DFT results

| Crystal | Symmetry | Case | Functional | Remark | Result |
|---|---|---|---|---|---|
| chromium diarsenide | No. 34 | selenium dopant on an arsenic site, sublattice concentration 1/24 | HSE | doubtful | total magnetic moment per cell 0.250 μ_B; largest on-site spin moment 3.061 μ_B |
| Mg4La2AuAg | Amm2 | (110) surface, 4.0 Å film | r²SCAN | - | surface energy γ 0.95 J m⁻² |
| Pd5Y2Si2 | No. 123 | zinc dopant on a silicon site, sublattice concentration 1/8 | r²SCAN+SOC | doubtful: it includes the strain energy of another functional's geometry | substitution energy E_sub 1.09 eV |
| Fe3Co2Pt | P-3m1 | (10-10) surface, 3.5 Å film | GGA-PBEsol | - | E_vac − EF 4.21 eV |